Calculated properties

Within r²SCAN+SOC, p-type transport in Ga$_{2}$TiO$_{5}$ (space group C2/c, #15) is found to have a Seebeck coefficient S at T = 300 K and doping concentration 1e+18 cm⁻³ of 708 uV/K, a Seebeck coefficient S at T = 300 K and doping concentration 1e+19 cm⁻³ of 510 uV/K, a Seebeck coefficient S at T = 300 K and doping concentration 1e+20 cm⁻³ of 316 uV/K and a Seebeck coefficient S at T = 300 K and doping concentration 1e+21 cm⁻³ of 142 uV/K.
Within r²SCAN, Ba$_{2}$Ti$_{6}$O$_{11}$N$_{2}$ (space group Cm, #8) is found to have a dimensionless Fröhlich coupling strength for electrons of 4.07, a polaron binding energy E$_{pol}$ (electron) of 328 meV, a hole Fröhlich parameter α$_{h}$ of 4.11, a binding energy E$_{pol}$ of a hole polaron of 326 meV and an average energy of the polar longitudinal-optic modes of 77 meV.
niningerite (MgS) was studied in r²SCAN, where its average energy of the polar longitudinal-optic modes equals 50 meV.
Within r²SCAN, BaSr$_{2}$F$_{6}$ (space group I4/mmm, #139) is found to have a mean Ba on-site force constant of 134 N/m, a mean Sr on-site force constant of 121 N/m and a mean F on-site force constant of 68 N/m.